Task: estimate the r²SCAN result for orthorhombic K3NbO2Se2 [Fmm2].
Answer: elastic Debye temperature θD 187.8 K

Task: estimate the PET-OMat-S (machine-learned potential) result for monoclinic In2Ga3As3Sb2 [Cm].
Answer: elastic Debye temperature θD 246.1 K

Q: What does PBEsol give for monoclinic Ba4GeTeIBr [P2/m]?
A: The elastic Debye temperature θD is 157.3 K.

Task: estimate the PBEsol result for monoclinic lutetium monosilicide (LuSi) [P2_1/m].
Answer: elastic Debye temperature θD 355.8 K

Q: What does HSE06 give for tetragonal ZrTiNbSb [I4/mmm]?
A: The elastic Debye temperature θD is 378.2 K.

Task: estimate the MACE-MPA-0+D3(BJ) (machine-learned potential) result for orthorhombic H2HgNBr [Pmma].
Answer: elastic Debye temperature θD 158.2 K

Q: What does SevenNet-0 (machine-learned potential) give for orthorhombic BaCuSO [Pmmm]?
A: The elastic Debye temperature θD is 244.6 K.

Q: What does r²SCAN give for monoclinic Ta2PtGe2 [C2/m]?
A: The elastic Debye temperature θD is 246.7 K.

Q: What does MACE-MPA-0 (machine-learned potential) give for YCoIr4 [Cmmm]?
A: The elastic Debye temperature θD is 295.6 K.

Task: estimate the MACE-MPA-0 (machine-learned potential) result for monoclinic MgZnSe2 [Cm].
Answer: elastic Debye temperature θD 256.1 K

Task: estimate the EAM (force field) result for orthorhombic WNi6Cu5 [Cmmm] (remark: doubtful: it relaxed to a cell whose proportions differ from the given one's by over 8%).
Answer: elastic Debye temperature θD 358.7 K

Task: estimate the PBEsol result for tetragonal Nb2MoZn [P4/mmm].
Answer: elastic Debye temperature θD 390.2 K

Task: estimate the MACE-MPA-0 (machine-learned potential) result for monoclinic Ni5Pd3B4 [Cm].
Answer: elastic Debye temperature θD 409.1 K

Q: What does PBEsol give for orthorhombic W2MoCo3 [Pmm2]?
A: The elastic Debye temperature θD is 369.3 K.

Task: estimate the PBEsol result for Rh3InGaS2 [R-3m].
Answer: elastic Debye temperature θD 342.2 K

Task: estimate the PBEsol result for orthorhombic BaAuSn [Imm2].
Answer: elastic Debye temperature θD 187.3 K

Task: estimate the BEEF-vdW result for Ca6SiGeO2 [Fm-3m].
Answer: elastic Debye temperature θD 484.6 K

Q: What does HSE06 give for orthorhombic Ba2PbSrO4 [Cmmm]?
A: The elastic Debye temperature θD is 309.3 K.

Q: What does HSE06 give for monoclinic Li2CdSiTeSe3 [Cm]?
A: The elastic Debye temperature θD is 219.9 K.

Q: What does MACE-MPA-0 (machine-learned potential) give for monoclinic In4AsP3S4 [Cm]?
A: The elastic Debye temperature θD is 258.3 K.

Task: estimate the SevenNet-l3i5 (machine-learned potential) result for MoCoRhCu [I-4m2].
Answer: elastic Debye temperature θD 328.7 K

Task: estimate the PBEsol result for orthorhombic Ba2HgIn [Immm].
Answer: elastic Debye temperature θD 153.1 K

Q: What does PBEsol give for Cd2HgSSe2 [Cmc21]?
A: The elastic Debye temperature θD is 174.1 K.

Q: What does PBEsol give for Sr4CaTe5 [I4/mmm]?
A: The elastic Debye temperature θD is 216.3 K.

Task: estimate the r²SCAN result for Al5AsSe4 [Immm].
Answer: elastic Debye temperature θD 355.8 K

Q: What does PBEsol give for monoclinic Rb5H3Cl2 [C2/m]?
A: The elastic Debye temperature θD is 181.1 K.

Task: estimate the r²SCAN result for YNbN2O [Pmc21].
Answer: elastic Debye temperature θD 496.0 K

Task: estimate the PBEsol result for trigonal HfZrC [P3m1].
Answer: elastic Debye temperature θD 332.9 K

Q: What does HSE06 give for monoclinic Cu2AlGaSe2Te2 [C2]?
A: The elastic Debye temperature θD is 255.1 K.

Q: What does PBEsol give for monoclinic La8AuZn2 [C2/m]?
A: The elastic Debye temperature θD is 139.3 K.

Q: What does r²SCAN give for orthorhombic Cs2Rb2TeSe [Imma]?
A: The elastic Debye temperature θD is 108.9 K.

Task: estimate the PET-MAD-S 1.6 (machine-learned potential) result for monoclinic PbCdSn2Se3S [Cm].
Answer: elastic Debye temperature θD 176.2 K